{"formula": "Co4FeMn", "sg": "P6/mmm, #191", "xc": "PET-OMat-S (machine-learned potential)", "remark": "without LO-TO splitting", "maximum zone-center phonon frequency (no LO-TO splitting) [1/cm]": 296}
{"formula": "GaB3N2P2", "case": "sheet, +2% uniaxial strain in its plane, at right angles to a shortest lattice vector, other dimensions held", "xc": "vdW-DF3-opt2", "computed E_g^dir [eV]": 2.056}
{"formula": "Gd2GeNi8Sn", "sg": "Immm, #71", "xc": "PET-OMat-S (machine-learned potential)", "remark": "without LO-TO splitting", "maximum zone-center phonon frequency (no LO-TO splitting) [1/cm]": 301}
{"formula": "AgCo3Ru", "sg": "R3m, #160", "case": "keeping the RuCo3Cu lattice", "xc": "r2SCAN", "magnetic moment per atom [μB per atom]": 1.2}
{"formula": "C4Nb6TaW", "sg": "P3m1, #156", "xc": "PBEsol", "V/N [A^3/atom]": 14}
{"formula": "Ba3FeO9Sn2", "sg": "P-3m1, #164", "case": "+0.8% [11-20] uniaxial strain", "xc": "HSE06", "magnetic moment per atom [μB per atom]": 0.3}
{"formula": "NO3Sr2Ta", "sg": "Immm, #71", "case": "P = 8 GPa", "xc": "HSE06", "remark": "doubtful", "average electron effective mass [m0]": 0.27}
{"formula": "C22H18N2O2S4", "sg": "P21/c, #14", "xc": "HSE06+D3(BJ)", "computed band gap [eV]": 2.1}